DFT results

With PET-OMat-S (machine-learned potential), we obtain for Ta5V (space group P4/mmm) (uniaxial strain ∥ [110]: -3%) (remark: without LO-TO splitting) a highest-frequency Γ mode without LO–TO splitting of 198 1/cm.
Calculations on ordered Mg0.25Cd0.25Zn0.5Se0.5S0.5 (space group C2) (biaxially strained by -1.5% in the (001) plane) with DFT-HSE06 (remark: without LO-TO splitting) yield a highest-frequency Γ mode without LO–TO splitting of 361 1/cm.
Calculations on HgZn7S6Te2 (space group P3m1) (+1% biaxial strain in the (0001) plane) with DFT-PBEsol (remark: without LO-TO splitting) yield a highest-frequency Γ mode without LO–TO splitting of 330 1/cm.
With PET-OMAD-S (machine-learned potential), we obtain for ScAlN2 (space group R-3m) (remark: without LO-TO splitting) a highest-frequency Γ mode without LO–TO splitting of 738 1/cm.